Simulation summary

Zr-substituted CoSi2(111) (Si-terminated, one Si → Zr, site depth 6.1 Å)
functional: BEEF-vdW on rescaled rev-vdW-DF2 geometries
remark: the same calculation in rev-vdW-DF2 missed its lab check on pure metals; the thin clean slab is slightly more stable with its upper planes slid
substitutional energy of Zr at the Si site (μ_Zr and μ_Si from the pure solids): 0.53 eV

Hf in place of one Pd atom 2.3 Å below the Pd(111) surface
functional: RPBE on rescaled rev-vdW-DF2 geometries
remark: the same calculation in rev-vdW-DF2 missed its lab check on pure metals
substitutional energy of Hf at the Pd site (μ_Hf and μ_Pd from the pure solids): -4.38 eV
energy of segregation from the corresponding site 4.5 Å deep to this site (negative if favorable): -0.31 eV

Rh in place of one Ni atom 0.5 Å below the Ni/Si-terminated NiSi(111) surface, axes b < a < c
functional: RPBE on rescaled rev-vdW-DF2 geometries
remark: the same calculation in rev-vdW-DF2 missed its lab check on pure metals
incorporation energy of Rh in place of Ni with respect to crystalline Rh and ferromagnetic crystalline Ni: -0.47 eV
energy of segregation from the corresponding site 4.0 Å deep to this site (negative if favorable): 0.05 eV

O in place of one Si atom in the top plane of the Si/Ti-terminated C54-TiSi2(131) surface, indexed with a < b < c, O off-site after relaxation
functional: rev-vdW-DF2
remark: this method missed its lab check on pure metals
incorporation energy of O in place of Si (vs. gaseous H2O less H2 for O, crystalline Si for the removed atom): -1.34 eV
energy of segregation from the corresponding site 4.6 Å deep to this site (negative if favorable): -3.04 eV

single Sn dopant replacing a host atom 2.2 Å under the W(110) surface
functional: rev-vdW-DF2
remark: this method missed its lab check on pure metals
substitutional energy of Sn at the W site (reference states: crystalline α-Sn and W): 1.96 eV
energy of segregation from the corresponding site 4.4 Å deep to this site (negative if favorable): 0.17 eV

Mg substituting for one Ir atom 0.7 Å beneath the stepped Ir(211) surface
functional: rev-vdW-DF2
remark: this method missed its lab check on pure metals
substitutional energy of Mg at the Ir site (μ_Mg and μ_Ir from the pure solids): -1.65 eV
energy of segregation from the corresponding site 4.6 Å deep to this site (negative if favorable): -1.15 eV

Sb substituting for one Ta atom at a depth of 0.8 Å in Si-terminated TaSi2(10-12), relaxed Sb position: off-site
functional: BEEF-vdW on rescaled rev-vdW-DF2 geometries
remark: the same calculation in rev-vdW-DF2 missed its lab check on pure metals; metastable, as the impurity lies lower away from the site
substitution energy E_sub with SbH3 gas minus 3/2 H2 as the Sb reservoir and solid Ta as the Ta reservoir: 0.44 eV

Re substituting for Ta in amorphous Ta36Si14N50, averaged over the different sites
functional: PBEsol on r2SCAN geometries
remark: not checked against measurements; a learned potential made the glass; only 1 site gave a value
E_f of the substitutional defect relative to bulk Re and bulk Ta: 1.23 eV

Ti in place of one Cu atom 5.4 Å below the Cu(100) surface
functional: rev-vdW-DF2
remark: this method missed its lab check on pure metals
substitutional energy of Ti at the Cu site (μ_Ti and μ_Cu from the pure solids): 0.07 eV

single Ge dopant replacing a host atom 1.4 Å under the Mo(100) surface
functional: r2SCAN+rVV10 on rescaled rev-vdW-DF2 geometries
remark: the same calculation in rev-vdW-DF2 missed its lab check on pure metals; run without spin, though it may be magnetic
substitutional energy of Ge at the Mo site (μ_Ge and μ_Mo from the pure solids): 0.36 eV
energy of segregation from the corresponding site 4.6 Å deep to this site (negative if favorable): -0.01 eV

Ir on W's site in amorphous W39Si23N38, mean over sites
functional: r²SCAN
remark: not checked against measurements; a learned potential made the glass
E_f of the substitutional defect relative to bulk Ir and bulk W: -0.20 eV

I-substituted Al3Ti(110) (Al-terminated, one Al → I, site depth 5.4 Å)
functional: rev-vdW-DF2
remark: this method missed its lab check on pure metals
I-for-Al substitutional energy with μ(I) = E(HI, gas) − ½E(H2, gas) and μ(Al) = E(solid Al) per atom: 1.66 eV

N replacing one Si atom in the outermost atomic layer of the Si-terminated (112) surface of tetragonal MoSi2, relaxed N position: off-site
functional: r2SCAN+rVV10 on rescaled rev-vdW-DF2 geometries
remark: the same calculation in rev-vdW-DF2 missed its lab check on pure metals
substitution energy E_sub with NH3 gas minus 3/2 H2 as the N reservoir and solid Si as the Si reservoir: 2.00 eV
energy of segregation from the corresponding site 4.4 Å deep to this site (negative if favorable): -2.16 eV

Hf in place of one Al atom in the top plane of the Al(111) surface
functional: r2SCAN+rVV10 on rescaled rev-vdW-DF2 geometries
remark: the same calculation in rev-vdW-DF2 missed its lab check on pure metals
substitutional energy of Hf at the Al site (μ_Hf and μ_Al from the pure solids): -0.58 eV
energy of segregation from the corresponding site 4.7 Å deep to this site (negative if favorable): 0.57 eV

one Sn-for-Si substitution 2.5 Å deep in tetragonal WSi2(112) with Si termination
functional: r2SCAN+rVV10 on rescaled rev-vdW-DF2 geometries
remark: the same calculation in rev-vdW-DF2 missed its lab check on pure metals
substitutional energy of Sn at the Si site (reference states: crystalline α-Sn and Si): 2.44 eV
energy of segregation from the corresponding site 4.4 Å deep to this site (negative if favorable): 0.33 eV

In in place of one Al atom in the top plane of the Al-terminated RuAl(100) surface
functional: RPBE on rescaled rev-vdW-DF2 geometries
remark: the same calculation in rev-vdW-DF2 missed its lab check on pure metals
substitution energy E_sub with InH3 gas minus 3/2 H2 as the In reservoir and solid Al as the Al reservoir: -0.92 eV
energy of segregation from the corresponding site 5.8 Å deep to this site (negative if favorable): -1.35 eV

one As dopant at a first-layer Ti lattice site of the Ti(0001) slab
functional: BEEF-vdW on rescaled rev-vdW-DF2 geometries
remark: the same calculation in rev-vdW-DF2 missed its lab check on pure metals; magnetic, but relaxed without spin
substitution energy E_sub with AsH3 gas minus 3/2 H2 as the As reservoir and solid Ti as the Ti reservoir: -3.51 eV
energy of segregation from the corresponding site 4.5 Å deep to this site (negative if favorable): -1.13 eV

I-substituted NbSi2(10-12) (Si-terminated, one Si → I, site depth 0.4 Å), relaxed I position: off-site
functional: rev-vdW-DF2
remark: this method missed its lab check on pure metals
I-for-Si substitutional energy with μ(I) = E(HI, gas) − ½E(H2, gas) and μ(Si) = E(solid Si) per atom: -1.42 eV
energy of segregation from the corresponding site 4.1 Å deep to this site (negative if favorable): -4.32 eV

Br in place of one Si atom in the top plane of the Ru/Si-terminated CsCl-type RuSi(110) surface, relaxed Br position: off-site
functional: BEEF-vdW on rescaled rev-vdW-DF2 geometries
remark: the same calculation in rev-vdW-DF2 missed its lab check on pure metals
Br-for-Si substitutional energy with μ(Br) = E(HBr, gas) − ½E(H2, gas) and μ(Si) = E(solid Si) per atom: 0.26 eV
energy of segregation from the corresponding site 4.2 Å deep to this site (negative if favorable): -4.93 eV

Au substituting for Ta in amorphous Ta50Si20N30, averaged over the different sites
functional: r²SCAN
remark: not checked against measurements; a learned potential made the glass
E_f of the substitutional defect relative to bulk Au and bulk Ta: 2.16 eV

substitutional Ta at the Ni site 4.2 Å below the Al/Ni-terminated NiAl(110) surface
functional: RPBE on rescaled rev-vdW-DF2 geometries
remark: the same calculation in rev-vdW-DF2 missed its lab check on pure metals
incorporation energy of Ta in place of Ni with respect to crystalline Ta and ferromagnetic crystalline Ni: 2.45 eV

Ga in place of one Co atom 0.9 Å below the Co/Si-terminated CoSi(100) surface, Ga relaxes off the site
functional: RPBE on rescaled rev-vdW-DF2 geometries
remark: the same calculation in rev-vdW-DF2 missed its lab check on pure metals; the clean slab may be magnetic
energy to replace one cobalt atom with gallium, referred to gaseous GaH3 less 3/2 H2 and to ferromagnetic solid cobalt: -0.44 eV

N-substituted IrSi(011) (Si-terminated, one Si → N, site depth 1.5 Å), b < a < c setting, N relaxes off-site
functional: RPBE on rescaled rev-vdW-DF2 geometries
remark: the same calculation in rev-vdW-DF2 missed its lab check on pure metals
substitution energy E_sub with NH3 gas minus 3/2 H2 as the N reservoir and solid Si as the Si reservoir: 4.67 eV
energy of segregation from the corresponding site 4.5 Å deep to this site (negative if favorable): -0.82 eV

S-substituted Al3Ta(110) (Al-terminated, one Al → S, site depth 5.3 Å)
functional: rev-vdW-DF2
remark: this method missed its lab check on pure metals
incorporation energy of S in place of Al (vs. gaseous H2S less H2 for S, crystalline Al for the removed atom): 1.42 eV